near-interface As vacancy in Al<sub>2</sub>O<sub>3</sub>/In<sub>0.5</sub>Ga<sub>0.5</sub>As(110), 3.1 Å from interface 1 toward the In<sub>0.5</sub>Ga<sub>0.5</sub>As bulk, top (110) In<sub>0.5</sub>Ga<sub>0.5</sub>As/Al<sub>2</sub>O<sub>3</sub> boundary, bonds to 2 Ga + 2 In | HISS (remark: one site in one model; shallow levels aren't counted; includes a wider rearrangement of the stack) | thermodynamically stable charge state for E<sub>F</sub> at the In<sub>0.5</sub>Ga<sub>0.5</sub>As valence band maximum: 1 e | stable charge state for the Fermi level at the In<sub>0.5</sub>Ga<sub>0.5</sub>As conduction band minimum: -1 e